Computed values

We ran rev-vdW-DF2 on the band of the symmetric Si-C stretch of CH3 bonded to Si (mixed with the symmetric Si-O stretch of O bonded to two Si; one mode per cell) at the reacting site before the step O-SiMe3* + ZrCp(NMe2)3 → O-Zr(C5H5)(NMe2)2* + SiMe3(NMe2) (earlier: SiMe3(NMe2) binds at O-H and loses NMe2 as HNMe2) on hydroxylated α-cristobalite SiO2(101) (single silanols, 4.9 OH/nm²) (in-plane cell area of 1.6 nm²) (remark: such values missed their lab check in r2SCAN+rVV10; less sure, as it couples to atoms that were held) and found that its wave number (harmonic) is 579 cm-1.